Crystal & Symmetry & Case & Theory & Remark & Result & experimental value \\
\hline
θ-Al2Cu & I4/mcm & neutral Cu vacancy, 24-atom cell, Al-rich & r2SCAN meta-GGA & - & formation energy 0.7 eV & - \\
monoclinic Ga$_{2}$AlLi$_{3}$O$_{6}$ & Cm, no. 8 & (010) surface, 4.6 Å thick layer & HSE06 hybrid DFT & - & computed smallest direct gap 4.023 eV & - \\
monoclinic PbAg$_{2}$Br$_{4}$ & C2/m, no. 12 & - & MS2 & doubtful: it includes the strain energy of another functional's geometry & formation energy -0.6 eV per atom & - \\
tetragonal SnNi$_{2}$La$_{2}$ & P4/mbm, no. 127 & (100) surface, 3.7 Å thick layer & PET-OMat-S (machine-learned potential) & - & surface energy 0.9 J/m² & - \\
trigonal Pb$_{2}$MgS$_{2}$Se & P-3m1, no. 164 & - & DFT-LDA & doubtful: it includes the strain energy of another functional's geometry & formation energy -0.8 eV per atom & - \\
KH3Cu2Se2O10 & C2/m & neutral H vacancy (2-fold site), 36-atom cell, from the pure elements & HSE06 hybrid DFT & doubtful: it includes the strain energy of another functional's geometry & formation energy 3.7 eV & - \\
trigonal ZnCuTe$_{2}$ & P3m1, no. 156 & - & HSE06 hybrid DFT & - & computed band gap 0.0 eV & - \\
hexagonal Bi$_{3}$Eu$_{5}$ & P6$_{3}$/mcm, no. 193 & scandium-for-europium substitution (8-fold site), 1 out of 20 & DFT (PBEsol) & - & lattice constant a 9.370 Å; lattice constant c 6.827 Å; mean distance from the doped site to its 8 nearest neighbours 3.283 Å; change in volume per atom -1.912 % & - \\
monoclinic Ga$_{2}$Au$_{4}$Y$_{3}$ & C2/m, no. 12 & (010) surface, 9.0 Å thick layer & DFT (PBEsol) & - & density of states within about 0.2 eV of the Fermi level 0.608 states/eV per atom & - \\
karrooite (Ti$_{2}$MgO$_{5}$) & - & platinum-for-magnesium substitution, 1 out of 6 & DFT (PBEsol) & - & computed widest gap near the Fermi level 1.331 eV; computed gap between filled and empty levels 1.331 eV & undoped Ti2MgO5 (Cmcm): band gap = 3.6 eV (298 K) \\
orthorhombic Cu$_{2}$GeS$_{3}$ & Imm2, no. 44 & indium-for-germanium substitution, 1 out of 5 & PET-OMat-S (machine-learned potential) & - & substitution energy -0.6 eV & - \\
orthorhombic Rh$_{5}$Mo$_{3}$ & Amm2, no. 38 & neutral molybdenum monovacancy (site 3 of 3), Mo-rich environment, 32 atoms per supercell & r2SCAN+rVV10 & - & formation energy 2.6 eV & - \\
hexagonal Fe$_{6}$HfGe$_{4}$Si$_{2}$ & P6/mmm, no. 191 & zinc-for-iron substitution, 1 out of 18 & PBEsol+DMFT & - & largest lasting moment of a d shell in the paramagnet 1.271 μB; largest instantaneous moment of a d shell 2.023 μB & - \\
monoclinic PbGe$_{4}$O$_{9}$ & C2, no. 5 & neutral antisite lead on the germanium sublattice (site 2 of 3), 28-atom supercell, referenced to the pure elements & r2SCAN+rVV10 & - & formation energy 3.4 eV & - \\
cubic Pt$_{2}$ScY & Fm-3m, no. 225 & niobium-for-scandium substitution, 1 out of 8 & r2SCAN meta-GGA & - & lattice constant a 6.783 Å; mean distance from the doped site to its 8 nearest neighbours 2.777 Å; change in volume per atom 0.150 % & - \\
tetragonal TaP & I4$_{1}$md, no. 109 & neutral nitrogen interstitial, supercell of 36 atoms & r2SCAN meta-GGA & - & largest shift of a host atom 0.149 Å & - \\